Calculated properties

At the r2SCAN level, zinc-blende carborundum shows a magnetic moment of 0.00 μB per atom. At the the study of adsorption in BEEF-vdW (on RPBE's structures) level, L10 iron palladium (101) (space group P4/mmm, no. 123) shows a spread of the adsorption energy of O over BEEF-vdW's ensemble of 0.19 eV. According to r2SCAN, Nb48Si15As (space group P1) has a formation energy of -0.48 eV per atom. At the r2SCAN level, SrPd2Ga3 (space group P6/mmm, no. 191) shows a calculated band gap of 0.00 eV.